Task: estimate the DFT (r2SCAN) result for Ta2Nb2SiP7 (space group P1).
Answer: density 6.805 g/cm^3, average distance from each atom to its closest neighbor 2.481 Å, unit cell dimension a 4.727 Å, b-axis length 6.508 Å, unit-cell edge length c 6.939 Å and average first-shell bond length around the Si site 2.314 Å

Task: estimate the DFT-PBEsol result for GdMg2Ni9 (space group R-3m, no. 166).
Answer: density 7.885 g/cm^3, average distance from each atom to its closest neighbor 2.475 Å, unit cell dimension a 4.789 Å, unit-cell edge length c 23.35 Å and mean distance between the gadolinium site and the 20 closest atoms 3.027 Å

Q: What does DFT (r2SCAN) give for Cr6InP (space group Pm-3)?
A: The density is 7.713 g/cm^3 and the unit cell dimension a is 4.619 Å.

Task: estimate the DFT-PBEsol result for AlCdCu4 (space group C2/m, no. 12).
Answer: density 8.284 g/cm^3, average distance from each atom to its closest neighbor 2.520 Å, unit cell dimension a 9.023 Å, b-axis length 2.877 Å, unit-cell edge length c 6.511 Å and lattice angle β of the conventional cell 111.0 degrees

Task: estimate the r²SCAN+D3(BJ) result for Cd2ClFeO3 (space group P4/nmm, no. 129).
Answer: density 6.278 g/cm^3, average distance from each atom to its closest neighbor 2.155 Å, unit cell dimension a 3.820 Å, unit-cell edge length c 13.20 Å and average first-shell bond length around the Cd site 2.367 Å

Q: What does DFT-PBEsol give for In2S6Ta3 (space group R32, no. 155)?
A: The density is 7.135 g/cm^3, the average distance from each atom to its closest neighbor is 2.560 Å, the unit cell dimension a is 5.734 Å, the unit-cell edge length c is 23.66 Å and the mean distance between the sulfur site and the 3 closest atoms is 2.463 Å.

Q: What does DFT (r2SCAN) give for C2Ge3Pb (space group P3m1, no. 156)?
A: The density is 6.951 g/cm^3, the average distance from each atom to its closest neighbor is 2.062 Å, the unit cell dimension a is 3.674 Å, the unit-cell edge length c is 9.179 Å and the mean distance between the lead site and the 3 closest atoms is 2.292 Å.

Q: What does r²SCAN+rVV10 give for S6Sn2W (space group C2/m, no. 12)?
A: The density is 5.069 g/cm^3, the average distance from each atom to its closest neighbor is 2.467 Å, the unit cell dimension a is 16.06 Å, the b-axis length is 3.526 Å, the unit-cell edge length c is 7.252 Å and the lattice angle β of the conventional cell is 101.8 degrees.